Calculated properties

indium gallium zinc oxide (InGaZnO4) (No. 10), aluminum replacing zinc adjacent to a native oxygen interstitial (Al_Zn–O_i), Ga and Zn ordered in rows, charge 0, spin 1/2, about C1 symmetry, nucleus: O with 2 Ga at 1.83 to 1.88 Å and 2 Zn at 2.05 to 2.25 Å, 2.49 Å from the atom with the most spin by HSE (remark: this charge is never the stable one) -> Np↑ − Np↓ in the atom's PAW sphere 0.021 electrons